Computed values

formula; symmetry; theory; formation energy [eV per atom]
ZrSrTeO6; P312, trigonal; r2SCAN; -2.53
CdMn3Br8; R-3m; r2SCAN+U+rVV10; -1.20
GaScY2N; P4/mmm, tetragonal; r2SCAN; -1.16
Al2Au5Mn; Pbam, orthorhombic; r2SCAN; -0.28
ordered LiTa0.5Nb0.5RuSi; P-4m2, tetragonal; r2SCAN; -0.56
PuLiBr5; C2/c, monoclinic; r2SCAN+U; -1.58
Ag4Ca2Ba3; C2/m, monoclinic; r2SCAN; -0.20
PmDyO2Se; P21/m; r2SCAN; -3.39
CaCr3O(PO4)3; P21/m; r2SCAN+U; -2.62
Ga2NiLa5; Pbam, orthorhombic; r2SCAN; -0.42
Zr2Mn2C3; C2/m; r2SCAN; -0.45
VOF3; P21/c, monoclinic; r2SCAN+rVV10; -2.89
HgCaSi; Cmcm, orthorhombic; r2SCAN; -0.47
Ga2Cu3Mg2; C2/m, monoclinic; r2SCAN; -0.14
BaTlCs2Br5; Cmc21, orthorhombic; r2SCAN+rVV10; -1.91
Cm2S3; Pnma, orthorhombic; r2SCAN; -2.27